A neutral Zr interstitial in Zr2TiGeO8 in I-4 (24-atom cell) was studied in TASK, where its net magnetic moment of the simulation cell (spin only) equals 0.000 μB and its largest atomic spin magnetic moment equals 0.903 μB. Within PET-MAD-S 1.6 (machine-learned potential), a (111) slab of cubic Sc6In2N in #225 (15.4 Å film) is found to have a surface energy per unit area of 1.31 J/m². Within DFT-r2SCAN, Sn_In in cubic PdCu4In in #216 (1 in 4) is found to have a substitutional energy of 0.33 eV. Within PET-OMAD-S (machine-learned potential), neutral v_Cu (next to 10 Au and 2 Cu) in orthorhombic Au5Cu3 in #65 (32-atom cell, Au-rich) is found to have an E_f of 0.47 eV. Zr4PtGa in P4/mcc was studied in PET-OMat-S (machine-learned potential), where its frequency of the lowest Γ-point optical mode (negative values denote imaginary frequencies) equals 76.12 1/cm. Within DFT-r2SCAN, neutral Zn_i in rhombohedral Be2Zn5S4Se3 in #160 (56-atom cell) is found to have a calculated maximum bandgap in the neighbourhood of the Fermi energy of 0.996 eV and a calculated ε(lowest unoccupied) − ε(highest occupied) of 0.130 eV. Within DFT-r2SCAN, AlB2-type MgB2 in P6/mmm is found to have an average DOS within approximately ±0.4 eV of the Fermi level of 0.212 states/eV per atom. Within DFT (LDA), tetragonal NbIr2Rh in #123 (remark: doubtful: it includes the strain energy of another functional's geometry) is found to have a formation energy from the elements of -0.61 eV atom⁻¹. Within DFT-HSE06, B substituting for Zn in CdHg₂ZnS₄ in I4̄2m (substituted fraction x = 1/4) (remark: doubtful: it includes the strain energy of another functional's geometry) is found to have a substitutional energy of 2.79 eV. Within OFR2, monoclinic Ca2Sb2O2Se3 in #12 is found to have a formation energy from the elements of -1.55 eV atom⁻¹. Within DFT-r2SCAN, Bi_Sn in rhombohedral ScFe2SnO6 in #146 (1 in 4) is found to have an a-axis lattice constant of 5.280 angstrom, a unit-cell parameter c of 14.00 angstrom, a mean distance between the dopant and its 6 nearest neighbours of 2.310 angstrom and a relative change in volume per atom of 1.104 %. The (110) surface of FrInO2 in I-42d (6.7 Å film) was studied in r2SCAN+rVV10, where its ionization energy equals 4.67 eV. Within PBEsol+D3(BJ), a (010) slab of orthorhombic Hg4ZnSe4Te in #44 (8.7 Å film) is found to have an electron affinity of 4.46 eV. Ag substituting for Zn in CaZnSb2 in C2/m (1 in 8) was studied in DFT-PBEsol (remark: doubtful: the cell isn't fully relaxed), where its calculated ε(lowest unoccupied) − ε(highest occupied) equals 0.000 eV. Within BEEF-vdW, neutral H_i in triclinic Ag3Zn4Al4 in #2 (33-atom cell, from the pure elements) (remark: doubtful: it includes the strain energy of another functional's geometry) is found to have an E_f of 0.91 eV. Within DFT-HSE06, the (110) surface of V4MnAl in P4/mmm (8.4 Å film) is found to have a calculated energy gap of 0.00 eV. Within DFT-r2SCAN, neutral Pd_Rh in tetragonal ZrRhPdAl in #119 (32-atom cell) (remark: doubtful: the average over energy may be far from the value at the Fermi level itself, and can even change the other way) is found to have an average DOS within approximately ±0.4 eV of the Fermi level of 0.589 states/eV per atom. A (001) thin film of Rh3Ni4 (about 12 Å thick ({100} on the underlying cubic axes), with Ir for the outermost Rh) was studied in HISS, where its average DOS within approximately ±0.2 eV of the Fermi level equals 0.377 states/eV per atom, its spin polarization near the Fermi level equals -37.53 % and its largest atomic spin magnetic moment equals 1.240 μB. tetragonal Ir4Ni4Pd in #139 was studied in r2SCAN+rVV10, where its average DOS within approximately ±0.4 eV of the Fermi level equals 1.067 states/eV per atom, its spin polarization near the Fermi level equals -16.40 %, its largest atomic spin magnetic moment equals 0.783 μB and its ΔE_mix vs. I4/mmm Ir4Ni5 and I4/mmm Ir4Pd5 equals 15.03 meV per atom. Within HSE06+D3, an isolated sheet of monoclinic BiSb5SeTe8 in #8 (1 layer) is found to have a calculated energy gap of 1.07 eV. Within rMS-RPBEl, a (110) slab of monoclinic In6P2As3Sb in #10 (3.4 Å film) is found to have an electron affinity of 4.37 eV. An isolated sheet of tetragonal MnCoSe2 in #115 (3 layers) was studied in rVV10 (remark: doubtful), where its cleavage energy E_cl equals 0.48 J/m². Within HLE17, Ba_Rb in orthorhombic RbKAgP in #38 (1 in 8) is found to have a calculated maximum bandgap in the neighbourhood of the Fermi energy of 1.723 eV and a calculated ε(lowest unoccupied) − ε(highest occupied) of 0.000 eV. Within DFT-HSE06, a (110) slab of monoclinic Pb3Se2Te in #10 (11.4 Å film) is found to have a calculated energy gap of 0.97 eV.